Simulation summary

MgSiAsP (Cc) | r2SCAN meta-GGA | computed band gap 1.5 eV
ScI3 (R-3), I vacancy | HSE06 hybrid DFT | charge-state transition level (1+/0) referenced to the VBM 2.49 eV | charge-state transition level (1+/0) under the CBM 0.56 eV | charge-state transition level (0/1-) referenced to the VBM 2.67 eV | charge-state transition level (0/1-) under the CBM 0.38 eV